DFT results

## ordered Hg₀.₅Zn₀.₅S (P2), I at the S position (site 2 of 4), with 16.7% iodine
r2SCAN meta-GGA results
calculated E_gap (HOMO-LUMO): 0.000 eV

## Na2Mn3O7 (P-1), H substituting for O (site 5 of 7), 1 in 14
PBE0 results
calculated E_gap (HOMO-LUMO): 2.498 eV
total magnetization of the cell: 19 Bohr magnetons
maximum atom-resolved spin moment: 3.588 Bohr magnetons